First-principles data

Calculations on AlN (P63mc) (wurtzite structure, in uniaxial strain normal to (10-10), lateral lattice held) with DFT-r2SCAN yield an Al-N bond length (most elongated bond of this type) under a tensile strain of 15% of 2.109 angstrom, an Al-N bond length (most elongated bond of this type) under a tensile strain of 18% of 2.201 angstrom, an Al-N bond length (most elongated bond of this type) under a tensile strain of 19.5% of 2.257 angstrom and an Al-N bond length (most elongated bond of this type) under a tensile strain of 21% of 2.339 angstrom.